Relaxed structures from a DFT study of a Si vacancy near the interface of SiO2 on relaxed Si0.75Ge0.25(001)

They can include metastable forms and reference structures, such as a clean host or a free molecule. Learned potentials proposed many of the starting structures, and made any amorphous part.

A periodic cell (Ge24H4O72Si111, charge -1, net moment 1 μB), relaxed in r2SCAN:
211
Lattice="10.9898 0 0 0 10.9898 0 0.0872 0.6446 30.3031" pbc="T T T"
H 2.748 8.318 0.045
O 10.629 5.236 0.124
O 10.956 0.37 0.3
O 5.289 9.103 0.436
O 3.508 10.934 0.38
Ge 6.614 1.174 0.531
Ge 1.746 7.298 0.571
Si 4.707 4.688 0.704
Si 6.578 6.257 0.742
Si 0.982 1.543 0.846
Si 9.898 10.194 0.777
Si 9.502 4.353 0.894
Si 5.781 8.218 1.738
Si 2.755 0.386 1.809
Si 5.612 2.881 1.932
Si 2.898 5.671 1.907
Si 0.13 8.488 1.934
Si 8.225 0.186 2.047
Si 10.827 2.955 2.199
Si 8.22 5.647 2.273
Si 1.565 9.807 3.249
Si 4.178 1.579 3.273
Si 1.464 4.304 3.282
Si 4.242 7.074 3.253
Si 9.715 7.124 3.332
Si 6.971 9.642 3.281
Si 9.546 1.524 3.494
Si 6.95 4.125 3.472
Ge 5.535 11.075 4.617
Ge 0.092 0.114 4.684
Si 2.825 2.928 4.669
Ge 5.54 5.615 4.704
Ge 0.081 5.671 4.687
Si 2.89 8.428 4.652
Si 8.366 8.422 4.738
Si 8.297 2.88 4.896
Ge 1.478 1.537 6.096
Ge 6.902 1.454 6.149
Si 4.157 4.256 6.107
Si 9.714 4.28 6.141
Ge 7.001 6.999 6.108
Ge 1.501 7.062 6.078
Si 4.207 9.739 6.093
Si 9.717 9.749 6.133
Si 0.087 2.907 7.484
Si 5.528 2.888 7.478
Si 2.827 5.632 7.476
Si 8.374 5.631 7.53
Si 0.101 8.393 7.494
Si 5.584 8.383 7.465
Si 2.853 11.097 7.473
Si 8.347 11.103 7.497
Si 4.179 1.511 8.829
Si 9.708 1.518 8.826
Si 6.959 4.232 8.821
Si 1.466 4.255 8.838
Si 4.204 7.004 8.816
Si 6.984 9.72 8.827
Si 9.754 7.019 8.882
Si 1.497 9.718 8.861
Si 2.822 2.882 10.174
Si 8.35 2.887 10.173
Ge 5.55 5.598 10.21
Si 2.87 8.335 10.234
Si 8.375 8.406 10.197
Ge 0.098 11.112 10.221
Ge 5.578 11.099 10.188
Ge 0.134 5.608 10.298
Ge 1.488 1.55 11.642
Ge 7.024 1.493 11.584
Si 4.18 4.162 11.58
Si 9.654 4.227 11.607
Ge 6.974 7.042 11.57
Si 4.203 9.713 11.587
Si 9.73 9.719 11.618
Ge 1.625 6.928 11.783
Si 5.571 2.837 12.907
Si 8.286 5.615 12.942
Si 5.673 8.488 12.924
Si 11.01 2.903 13
Si 0.085 8.319 12.987
Si 2.901 11.112 12.955
Si 8.384 11.107 12.981
Si 2.959 5.356 13.204
Si 6.72 4.408 14.229
Si 1.43 9.78 14.228
Si 4.359 1.401 14.319
Si 9.6 1.619 14.342
Si 9.675 6.926 14.316
Si 6.967 9.83 14.335
Si 1.407 4.082 14.475
Ge 4.639 5.577 15.029
Si 8.168 3.101 15.583
Si 8.3 8.361 15.577
Si 2.735 2.419 15.664
Ge 10.958 11.11 15.676
Ge 0.149 5.751 15.841
Ge 5.545 10.961 15.905
Si 2.636 9.108 16.141
Ge 4.496 7.562 16.496
Si 2.036 0.372 16.849
Si 3.945 4.036 16.8
Si 7.06 1.585 16.93
Si 9.968 9.332 16.895
Ge 9.581 4.296 17.101
Si 0.845 7.836 17.06
Si 6.772 7.707 17.216
H 10.442 3.196 17.734
H 3.902 6.931 17.777
O 2.938 4.79 17.908
O 8.283 1.106 17.978
Si 5.412 2.719 18.1
O 7.25 6.374 18.065
O 6.721 8.924 18.309
O 9.542 9.841 18.422
O 2.065 0.399 18.517
O 4.342 1.623 18.7
O 1.051 7.574 18.698
Si 8.508 5.62 18.79
Si 8.814 11.107 19.127
Si 2.168 4.4 19.27
O 0.691 5.042 19.295
O 9.636 6.677 19.34
Si 2.908 1.466 19.401
O 2.017 2.812 19.389
O 5.939 3.454 19.446
Si 0.233 6.558 19.645
Si 6.573 9.376 19.83
O 7.525 10.662 20.028
O 9.863 0.807 20.179
O 7.952 4.909 20.154
O 5.022 9.694 20.231
Si 6.503 4.367 20.616
O 2.959 4.929 20.577
O 5.478 5.59 20.846
O 3.686 7.468 20.799
O 7.073 8.193 20.839
O 3.163 1.087 20.951
O 0.625 6.805 21.195
Si 3.974 5.952 21.27
Si 4.173 8.897 21.368
Si 10.29 11.362 21.679
O 2.857 9.678 21.859
O 9.901 9.803 21.875
O 0.874 0.506 21.998
O 6.614 3.487 21.969
Si 2.455 11.226 22.12
Si 6.738 8.107 22.421
O 5.216 8.651 22.617
O 9.482 1.236 22.779
Si 0.287 6.606 22.75
O 3.82 5.85 22.878
O 6.92 6.597 22.937
O 9.97 7.487 23.064
O 10.783 5.115 23.159
Si 9.403 8.976 23.161
O 7.788 9.019 23.251
Si 6.273 3.15 23.505
O 2.989 0.594 23.603
O 4.955 2.25 23.681
O 1.586 6.964 23.666
O 7.468 2.28 24.116
Si 9.003 1.854 24.185
Si 2.983 6.309 24.183
O 6.09 4.536 24.334
Si 6.994 5.878 24.379
O 9.903 3.131 24.542
Si 9.972 4.73 24.507
O 10.008 9.53 24.526
Si 3.948 1.406 24.614
O 8.515 5.417 24.632
O 2.744 5.005 25.098
O 3.822 7.366 25.084
O 9.125 0.817 25.413
O 3.032 2.437 25.452
O 6.419 6.929 25.479
O 4.713 11.463 25.713
O 10.813 5.207 25.796
Si 10 10.513 25.773
O 0.561 10.891 26.016
Si 5.042 7.505 26.149
Si 3.155 3.874 26.159
O 5.147 9.05 26.622
O 4.616 4.082 26.823
Si 4.466 10.477 26.991
O 9.395 9.788 27.094
O 2.866 10.31 27.163
O 2.184 3.922 27.429
Si 10.586 5.149 27.384
Si 1.408 10.933 27.387
O 4.794 6.611 27.48
O 9.094 5.671 27.738
O 1.424 1.464 27.872
O 10.742 3.632 27.983
Si 5.128 5.098 27.972
O 0.688 6.166 28.037
O 6.705 4.761 28.091
Si 1.216 2.99 28.298
O 5.02 11.04 28.427
Si 10.069 9.529 28.54
O 0.633 10.014 28.471
Si 7.947 5.45 28.848
O 10.11 7.993 28.993
O 4.448 4.915 29.433
Si 0.328 6.973 29.401
O 7.386 6.829 29.529
H 7.419 2.355 29.606
O 9.271 10.347 29.679
O 1.579 3.075 29.864
O 8.546 4.479 30.02
Si 5.061 11.192 30.069

A periodic cell (Ge24H4O72Si111, charge -2), relaxed in r2SCAN:
211
Lattice="10.9898 0 0 0 10.9898 0 0.0872 0.6446 30.3031" pbc="T T T"
O 10.705 5.193 0.069
O 10.981 0.348 0.284
O 3.563 10.952 0.344
O 5.338 9.112 0.401
Ge 6.673 1.183 0.515
Ge 1.789 7.293 0.526
Si 4.753 4.687 0.693
Si 6.621 6.261 0.711
Si 1.013 1.521 0.816
Si 9.932 10.178 0.793
Si 9.56 4.35 0.86
Si 5.831 8.227 1.707
Si 2.807 0.395 1.777
Si 5.671 2.891 1.914
Si 2.947 5.681 1.877
Si 0.191 8.485 1.916
Si 8.272 0.197 2.044
Si 10.883 2.958 2.167
Si 8.283 5.663 2.226
Si 4.227 1.592 3.243
Si 4.296 7.083 3.218
Si 1.632 9.815 3.218
Si 1.518 4.315 3.25
Si 9.77 7.132 3.307
Si 7.016 9.648 3.258
Si 7.021 4.141 3.435
Si 9.605 1.537 3.473
Ge 0.153 0.125 4.649
Ge 5.586 0.102 4.587
Si 2.885 2.951 4.64
Si 2.961 8.446 4.621
Ge 5.604 5.624 4.662
Ge 0.138 5.682 4.657
Si 8.423 8.436 4.708
Si 8.359 2.901 4.867
Ge 1.566 7.086 6.034
Ge 6.96 1.475 6.113
Ge 1.533 1.561 6.059
Si 4.228 4.272 6.078
Si 9.771 4.301 6.113
Ge 7.053 7.015 6.071
Si 4.267 9.761 6.068
Si 9.776 9.767 6.1
Si 2.908 5.673 7.425
Si 5.66 8.415 7.434
Si 2.908 11.126 7.432
Si 0.148 2.935 7.451
Si 5.59 2.894 7.46
Si 8.427 5.654 7.489
Si 0.17 8.42 7.454
Si 8.411 11.133 7.459
Si 4.24 1.503 8.81
Si 9.765 1.548 8.795
Si 7.028 4.248 8.787
Si 1.55 4.295 8.769
Si 9.817 7.045 8.822
Si 4.264 7.058 8.781
Si 7.069 9.746 8.798
Si 1.551 9.768 8.825
Si 2.881 2.913 10.107
Ge 5.625 5.646 10.147
Si 8.419 2.91 10.157
Ge 0.203 5.641 10.212
Si 2.924 8.403 10.201
Si 8.497 8.457 10.157
Ge 5.635 11.078 10.184
Ge 0.155 11.155 10.202
Ge 7.064 1.51 11.549
Si 4.22 4.223 11.487
Ge 7.098 7.081 11.47
Ge 1.545 1.611 11.598
Si 9.785 4.249 11.55
Si 4.267 9.71 11.635
Si 9.835 9.756 11.643
Ge 1.63 7.008 11.688
Si 5.639 2.935 12.816
Si 8.434 5.657 12.825
Si 2.956 11.216 12.931
Si 0.115 2.964 13.022
Si 2.999 5.51 13.038
Si 5.698 8.31 12.952
Si 8.426 11.135 12.966
Si 0.239 8.415 13.062
Si 6.802 4.534 14.063
Si 4.333 1.639 14.266
Si 9.617 1.667 14.34
Ge 4.932 6.37 14.259
Si 9.699 7.005 14.285
Si 7.013 9.762 14.257
Si 1.657 9.881 14.334
Si 1.515 4.263 14.458
Si 8.085 3.12 15.546
Si 8.236 8.308 15.63
Ge 5.541 11.048 15.628
Ge 11.033 11.167 15.652
Si 2.903 2.836 15.76
Ge 0.049 5.712 15.822
Ge 3.416 9.669 16.249
Si 4.4 6.784 16.509
H 1.933 8.212 16.509
Si 2.074 0.713 16.796
Si 6.914 1.603 16.914
Si 9.953 9.362 16.857
Ge 9.536 4.229 17.125
Si 0.665 7.693 17.085
Si 4.044 4.494 17.153
Si 6.593 7.385 17.183
H 10.449 3.128 17.684
O 8.129 1.087 17.959
O 7.261 6.226 18.143
Si 5.359 2.81 18.181
O 6.46 8.704 18.194
O 2.91 4.77 18.368
O 9.496 9.865 18.379
O 1.919 0.589 18.47
O 0.972 7.515 18.71
O 4.172 1.826 18.757
Si 8.521 5.542 18.883
Si 8.677 11.064 19.087
O 9.568 6.682 19.426
Si 2.777 1.512 19.474
O 6.202 3.148 19.544
O 0.56 5.027 19.544
Si 2.025 4.361 19.624
Si 0.161 6.584 19.734
Si 6.417 9.211 19.704
O 1.825 2.784 19.757
O 7.379 10.494 19.892
O 9.667 0.76 20.212
O 4.893 9.58 20.175
O 7.96 4.881 20.275
Si 6.554 4.202 20.683
O 5.346 5.272 20.826
O 3.696 7.321 20.828
O 6.933 8.057 20.752
O 3.143 0.925 20.937
O 2.735 4.869 20.996
O 0.583 6.988 21.242
Si 3.953 5.829 21.395
Si 4.097 8.795 21.352
Si 10.205 11.297 21.67
O 2.776 9.555 21.881
O 9.842 9.729 21.858
O 0.808 11.416 21.947
O 6.735 3.4 22.078
Si 2.39 11.119 22.106
Si 6.659 8.013 22.344
O 5.166 8.612 22.592
O 9.44 1.13 22.838
Si 0.322 6.661 22.785
O 6.824 6.5 22.877
O 3.977 5.892 23.014
O 10.814 5.154 23.111
O 10.023 7.511 23.23
O 7.724 8.902 23.167
Si 9.333 8.948 23.166
O 2.937 0.541 23.581
Si 6.309 3.053 23.584
O 4.969 2.166 23.666
O 1.651 6.962 23.672
Si 9.029 1.831 24.227
Si 3.026 6.321 24.244
O 7.462 2.16 24.255
Si 6.963 5.832 24.343
O 9.885 3.166 24.403
O 6.116 4.45 24.395
Si 9.967 4.757 24.433
O 9.787 9.629 24.524
Si 3.921 1.347 24.578
O 8.509 5.44 24.565
O 2.761 5.003 25.127
O 3.793 7.397 25.181
O 3.045 2.419 25.409
O 6.401 6.904 25.432
O 9.314 0.941 25.545
O 10.802 5.194 25.743
O 4.674 11.403 25.687
Si 10.016 10.513 25.809
O 0.627 10.667 25.988
Si 3.175 3.84 26.149
Si 5.07 7.495 26.177
O 5.204 9.035 26.663
O 4.628 4.046 26.83
Si 4.497 10.457 27.004
O 9.397 9.801 27.128
O 2.906 10.276 27.243
Si 10.593 5.143 27.333
O 2.19 3.865 27.403
Si 1.422 10.857 27.383
O 4.854 6.581 27.496
O 9.104 5.668 27.695
O 1.335 1.421 27.756
O 10.738 3.627 27.934
Si 5.16 5.058 27.974
O 0.703 6.162 27.971
O 6.736 4.715 28.083
Si 1.192 2.94 28.241
O 5.085 11.069 28.403
O 0.644 9.988 28.503
Si 10.077 9.506 28.565
Si 7.975 5.435 28.821
O 10.127 7.96 28.982
O 4.48 4.881 29.431
Si 0.371 6.954 29.355
O 7.408 6.817 29.486
H 7.48 2.351 29.584
O 9.281 10.308 29.712
O 1.587 3.004 29.796
O 8.594 4.479 29.992
Si 5.12 11.209 30.049
H 2.874 8.956 30.29

A periodic cell (Ge24H4O72Si111, charge -1, net moment 1 μB), relaxed in r2SCAN:
211
Lattice="10.9898 0 0 0 10.9898 0 0.0872 0.6446 30.3031" pbc="T T T"
H 2.774 8.317 0.013
O 10.681 5.209 0.096
O 10.964 0.346 0.297
O 5.317 9.11 0.415
O 3.543 10.946 0.36
Ge 6.653 1.177 0.52
Ge 1.773 7.294 0.537
Si 4.734 4.684 0.689
Si 6.603 6.255 0.716
Si 0.994 1.522 0.82
Si 9.913 10.175 0.796
Si 9.538 4.349 0.869
Si 5.814 8.219 1.711
Si 2.783 0.39 1.787
Si 5.647 2.883 1.914
Si 2.926 5.673 1.881
Si 0.167 8.477 1.922
Si 8.25 0.19 2.048
Si 10.861 2.952 2.173
Si 8.256 5.653 2.239
Si 4.276 7.071 3.223
Si 1.604 9.804 3.225
Si 4.208 1.583 3.251
Si 1.498 4.306 3.255
Si 9.748 7.122 3.313
Si 6.996 9.64 3.264
Si 6.991 4.131 3.442
Si 9.582 1.529 3.476
Si 2.862 2.937 4.646
Si 2.934 8.428 4.622
Ge 5.565 11.079 4.596
Ge 0.129 0.116 4.656
Ge 5.576 5.613 4.673
Ge 0.118 5.672 4.663
Si 8.399 8.425 4.714
Si 8.334 2.89 4.87
Ge 1.548 7.064 6.045
Ge 1.511 1.544 6.064
Ge 6.939 1.462 6.119
Si 4.204 4.255 6.087
Si 9.749 4.287 6.112
Ge 7.027 7.003 6.074
Si 4.239 9.741 6.067
Si 9.753 9.755 6.104
Si 2.879 5.64 7.446
Si 5.622 8.393 7.436
Si 2.885 11.105 7.435
Si 0.121 2.914 7.451
Si 5.567 2.877 7.467
Si 8.402 5.638 7.487
Si 0.151 8.405 7.452
Si 8.386 11.117 7.465
Si 4.217 1.482 8.813
Si 9.745 1.531 8.801
Si 7.005 4.234 8.79
Si 1.518 4.252 8.789
Si 4.241 7.026 8.795
Si 9.795 7.029 8.809
Si 1.529 9.747 8.831
Si 7.024 9.736 8.791
Si 2.854 2.861 10.134
Si 8.459 8.445 10.122
Si 8.393 2.893 10.158
Ge 0.165 5.616 10.205
Ge 5.608 5.618 10.165
Si 2.895 8.371 10.206
Ge 0.141 11.142 10.205
Ge 5.602 11.065 10.196
Si 4.197 4.181 11.497
Ge 7.096 7.069 11.461
Ge 7.035 1.502 11.554
Si 9.757 4.225 11.553
Si 4.239 9.679 11.635
Si 9.775 9.752 11.596
Ge 1.537 1.552 11.655
Ge 1.588 6.972 11.679
Si 8.402 5.633 12.831
Si 5.6 2.894 12.854
Si 5.7 8.318 12.93
Si 0.107 2.959 13.021
Si 2.971 5.473 13.031
Si 0.117 8.362 12.981
Si 2.922 11.105 13.006
Si 8.418 11.144 12.958
Si 6.75 4.542 14.072
Ge 4.914 6.38 14.182
Si 4.3 1.569 14.308
Si 9.597 1.697 14.334
Si 9.682 6.966 14.289
Si 7.041 9.742 14.254
Si 1.472 9.755 14.305
Si 1.509 4.229 14.478
Si 8.151 3.24 15.551
Si 8.25 8.296 15.634
Ge 5.788 11.209 15.642
Ge 10.948 11.149 15.657
Si 2.852 2.717 15.787
Ge 0.165 5.831 15.83
Si 2.689 9.035 16.246
Ge 4.35 6.891 16.462
H 4.859 10.361 16.538
Si 2.024 0.475 16.827
Si 9.928 9.359 16.894
Si 7.038 1.764 16.969
Ge 9.617 4.354 17.115
Si 3.952 4.47 17.125
Si 0.816 7.882 17.095
Si 6.608 7.473 17.195
H 10.482 3.213 17.667
O 8.215 1.217 18.02
O 7.235 6.265 18.115
Si 5.354 2.856 18.192
O 6.476 8.774 18.201
O 2.824 4.827 18.299
O 9.448 9.9 18.391
O 1.984 0.472 18.498
O 4.187 1.807 18.689
O 1.003 7.541 18.718
Si 8.516 5.604 18.864
Si 8.69 11.127 19.121
Si 2.801 1.502 19.44
O 9.567 6.739 19.408
O 0.535 5.048 19.549
O 1.824 2.778 19.623
O 6.121 3.2 19.587
Si 1.994 4.367 19.584
Si 0.161 6.619 19.728
Si 6.423 9.275 19.719
O 7.357 10.582 19.886
O 9.696 0.79 20.238
O 7.947 4.911 20.232
O 4.884 9.601 20.163
Si 6.54 4.266 20.696
O 6.955 8.118 20.749
O 5.357 5.364 20.824
O 3.649 7.348 20.82
O 3.158 0.995 20.933
O 2.764 4.846 20.929
O 0.576 7.001 21.241
Si 4.083 8.816 21.342
Si 3.931 5.854 21.378
Si 10.227 11.329 21.701
O 2.777 9.605 21.857
O 9.865 9.761 21.875
O 0.83 0.479 21.952
O 6.733 3.47 22.086
Si 2.41 11.169 22.102
Si 6.664 8.048 22.342
O 5.157 8.621 22.572
Si 0.31 6.685 22.788
O 9.453 1.159 22.858
O 6.84 6.537 22.875
O 3.93 5.891 22.994
O 10.817 5.174 23.12
O 9.999 7.528 23.215
O 7.719 8.951 23.161
Si 9.33 8.975 23.172
O 2.964 0.572 23.574
Si 6.31 3.104 23.594
O 4.978 2.208 23.678
O 1.637 6.999 23.674
Si 9.032 1.861 24.246
Si 3.009 6.343 24.242
O 7.471 2.214 24.251
Si 6.973 5.87 24.345
O 9.904 3.185 24.432
O 6.109 4.5 24.401
Si 9.974 4.778 24.446
O 9.787 9.638 24.537
Si 3.929 1.383 24.586
O 8.513 5.457 24.566
O 2.738 5.035 25.138
O 3.806 7.413 25.16
O 3.032 2.45 25.4
O 6.416 6.948 25.429
O 9.287 0.952 25.555
O 4.67 11.439 25.701
O 10.802 5.226 25.755
Si 10.001 10.53 25.819
O 0.611 10.696 25.997
Si 3.16 3.865 26.151
Si 5.073 7.52 26.169
O 5.197 9.059 26.655
O 4.618 4.068 26.822
Si 4.485 10.476 27.005
O 9.384 9.81 27.134
O 2.894 10.283 27.238
Si 10.588 5.152 27.343
O 2.185 3.878 27.414
Si 1.414 10.868 27.389
O 4.858 6.601 27.485
O 9.098 5.674 27.706
O 1.342 1.429 27.774
O 10.731 3.631 27.934
Si 5.153 5.077 27.965
O 0.697 6.161 27.996
O 6.726 4.722 28.084
Si 1.187 2.95 28.247
O 5.066 11.075 28.415
O 0.633 9.996 28.507
Si 10.067 9.512 28.567
Si 7.965 5.436 28.825
O 10.116 7.967 28.99
O 4.468 4.901 29.423
Si 0.353 6.959 29.371
O 7.398 6.815 29.498
H 7.463 2.35 29.594
O 9.265 10.309 29.716
O 1.569 3.014 29.808
O 8.581 4.477 29.997
Si 5.098 11.205 30.057

A periodic cell (Ge24H4O72Si111), relaxed in r2SCAN:
211
Lattice="10.9898 0 0 0 10.9898 0 0.0872 0.6446 30.3031" pbc="T T T"
O 10.629 5.241 0.138
H 2.75 8.32 0.056
O 10.95 0.367 0.305
O 5.284 9.105 0.446
O 3.507 10.934 0.382
Ge 6.611 1.172 0.53
Ge 1.745 7.297 0.568
Si 4.701 4.685 0.7
Si 6.573 6.253 0.739
Si 0.976 1.542 0.84
Si 9.892 10.19 0.774
Si 9.499 4.352 0.892
Si 5.778 8.213 1.738
Si 2.75 0.385 1.805
Si 5.608 2.879 1.928
Si 2.892 5.668 1.904
Si 0.125 8.484 1.93
Si 8.219 0.182 2.045
Si 10.822 2.952 2.197
Si 8.213 5.644 2.273
Si 1.559 9.803 3.245
Si 4.174 1.576 3.269
Si 1.459 4.301 3.279
Si 4.235 7.066 3.253
Si 9.711 7.121 3.328
Si 6.968 9.637 3.28
Si 9.541 1.52 3.491
Si 6.945 4.121 3.469
Si 2.883 8.424 4.648
Ge 5.529 11.07 4.612
Ge 0.086 0.109 4.679
Si 2.82 2.923 4.665
Ge 5.534 5.607 4.701
Ge 0.073 5.665 4.683
Si 8.363 8.417 4.734
Si 8.292 2.875 4.893
Ge 6.897 1.447 6.143
Ge 1.471 1.532 6.09
Si 4.152 4.247 6.104
Si 9.708 4.275 6.138
Ge 6.997 6.993 6.1
Ge 1.493 7.056 6.073
Si 4.199 9.733 6.088
Si 9.713 9.744 6.129
Si 0.082 2.901 7.48
Si 5.525 2.878 7.474
Si 2.818 5.624 7.468
Si 8.366 5.625 7.524
Si 0.094 8.389 7.492
Si 5.579 8.376 7.453
Si 2.841 11.089 7.465
Si 8.345 11.1 7.49
Si 4.163 1.504 8.82
Si 9.703 1.513 8.823
Si 1.461 4.248 8.832
Si 6.954 4.223 8.815
Si 4.199 6.998 8.802
Si 6.98 9.711 8.814
Si 9.752 7.005 8.878
Si 1.487 9.713 8.861
Si 2.814 2.875 10.17
Si 8.351 2.888 10.168
Ge 5.527 5.58 10.194
Si 2.862 8.318 10.221
Si 8.381 8.413 10.185
Ge 0.092 11.11 10.223
Ge 5.591 11.107 10.171
Ge 0.133 5.6 10.294
Ge 6.988 6.991 11.545
Ge 1.481 1.548 11.643
Ge 7.014 1.501 11.578
Si 4.168 4.151 11.583
Si 9.657 4.22 11.607
Si 4.171 9.728 11.567
Si 9.726 9.71 11.622
Ge 1.622 6.92 11.779
Si 5.85 8.652 12.752
Si 5.571 2.841 12.91
Si 11.007 2.899 13.004
Si 8.302 5.604 12.954
Si 0.088 8.314 12.983
Si 2.893 11.119 12.966
Si 8.377 11.12 12.965
Si 2.954 5.348 13.203
Si 6.721 4.41 14.231
Si 1.422 9.779 14.227
Si 4.346 1.414 14.323
Si 9.691 6.92 14.317
Si 9.594 1.619 14.354
Si 6.983 9.822 14.378
Si 1.406 4.083 14.481
Ge 4.64 5.57 15.025
Si 8.181 3.118 15.586
Si 8.324 8.339 15.592
Si 2.732 2.431 15.677
Ge 10.957 11.111 15.676
Ge 0.16 5.754 15.849
Ge 5.581 11.011 15.898
Si 2.638 9.123 16.136
Ge 4.513 7.576 16.468
Si 3.958 4.041 16.811
Si 2.03 0.39 16.856
Si 9.977 9.34 16.906
Si 7.085 1.614 16.955
Ge 9.596 4.301 17.114
Si 0.854 7.845 17.066
Si 6.779 7.708 17.226
H 10.456 3.191 17.728
H 3.895 6.94 17.73
O 2.959 4.814 17.906
O 8.31 1.115 17.976
Si 5.416 2.718 18.125
O 7.258 6.372 18.061
O 6.72 8.93 18.306
O 9.545 9.846 18.425
O 2.056 0.406 18.517
O 4.34 1.603 18.673
O 1.058 7.58 18.697
Si 8.513 5.622 18.799
Si 8.824 11.114 19.138
Si 2.183 4.413 19.268
O 0.702 5.049 19.276
O 9.644 6.678 19.337
Si 2.911 1.468 19.401
O 2.038 2.824 19.362
O 5.925 3.434 19.48
Si 0.242 6.56 19.65
Si 6.573 9.381 19.833
O 7.522 10.673 20.016
O 7.95 4.9 20.147
O 9.87 0.815 20.183
O 5.021 9.7 20.221
Si 6.504 4.366 20.636
O 2.965 4.937 20.576
O 5.481 5.593 20.842
O 3.692 7.473 20.791
O 7.076 8.199 20.835
O 3.168 1.096 20.947
O 0.637 6.8 21.194
Si 3.98 5.96 21.276
Si 4.173 8.903 21.365
Si 10.295 11.373 21.689
O 2.857 9.686 21.846
O 9.905 9.813 21.872
O 0.881 0.52 21.994
O 6.628 3.498 21.989
Si 2.461 11.234 22.121
Si 6.741 8.111 22.421
O 5.219 8.66 22.61
O 9.483 1.247 22.782
Si 0.294 6.61 22.753
O 3.824 5.857 22.879
O 6.916 6.6 22.935
O 9.975 7.493 23.047
O 10.79 5.119 23.159
O 7.793 9.024 23.244
Si 9.408 8.981 23.158
Si 6.279 3.156 23.525
O 3 0.595 23.6
O 4.959 2.257 23.688
O 1.592 6.973 23.665
O 7.472 2.282 24.132
Si 9.009 1.859 24.195
Si 2.986 6.315 24.187
O 6.095 4.544 24.346
Si 6.999 5.887 24.383
O 9.907 3.138 24.547
Si 9.977 4.736 24.508
O 10.012 9.529 24.524
Si 3.95 1.411 24.618
O 8.521 5.428 24.625
O 2.743 5.01 25.098
O 3.829 7.371 25.084
O 9.138 0.818 25.416
O 3.026 2.44 25.448
O 6.427 6.941 25.48
O 4.711 11.467 25.719
O 10.816 5.217 25.797
Si 10.007 10.508 25.774
O 0.569 10.879 26.018
Si 3.15 3.876 26.158
Si 5.048 7.51 26.152
O 5.151 9.053 26.627
O 4.611 4.081 26.823
Si 4.468 10.479 26.995
O 9.397 9.782 27.092
O 2.869 10.309 27.178
O 2.179 3.922 27.427
Si 10.585 5.15 27.384
Si 1.409 10.929 27.393
O 4.798 6.611 27.479
O 9.092 5.674 27.738
O 1.417 1.461 27.875
O 10.736 3.632 27.981
Si 5.126 5.097 27.969
O 0.686 6.162 28.044
O 6.702 4.757 28.093
Si 1.21 2.989 28.294
O 5.026 11.042 28.432
Si 10.066 9.526 28.539
O 0.631 10.012 28.479
Si 7.945 5.449 28.844
O 10.106 7.992 29
O 4.444 4.915 29.431
Si 0.323 6.972 29.403
O 7.383 6.826 29.53
H 7.422 2.358 29.611
O 9.265 10.343 29.679
O 1.57 3.075 29.862
O 8.545 4.48 30.02
Si 5.059 11.191 30.069
